Calculated properties

ScNiAl (space group P63/mmc)
functional: PBEsol
bulk modulus: 108 GPa

NaCdSb (space group P63/mmc)
functional: PBEsol
bulk modulus: 25 GPa

V2TiMoSi4 (space group Pm)
functional: PBEsol
bulk modulus: 188 GPa

Ni4PtAl5 (space group P4/mmm)
functional: HSE06
bulk modulus: 176 GPa

SiGe3S4Se4 (space group Imm2)
functional: SevenNet-l3i5+D3(BJ) (machine-learned potential)
remark: doubtful: it relaxed to a cell whose proportions differ from the given one's by over 8%
bulk modulus: 16 GPa

Ir6Zn3ZrAl2 (space group Immm, No. 71)
functional: PBEsol
bulk modulus: 237 GPa

Cd2Be3STe4 (space group R3m, No. 160)
functional: PET-MAD-S 1.6+D3(BJ) (machine-learned potential)
bulk modulus: 53 GPa

Ca2Pd2Si (space group Immm, No. 71)
functional: PBEsol
bulk modulus: 77 GPa

Rb2SeCl4Br2 (space group I4/mmm, No. 139)
functional: PBEsol+D3(BJ)-ATM
bulk modulus: 19 GPa

NaAg4Cl5 (space group I4/mmm, No. 139)
functional: HISS+SOC
bulk modulus: 41 GPa

In3Si2Bi2 (space group C2/m, No. 12)
functional: PBEsol
bulk modulus: 40 GPa

CsLiCdS2 (space group I-4m2, No. 119)
functional: PBEsol
bulk modulus: 28 GPa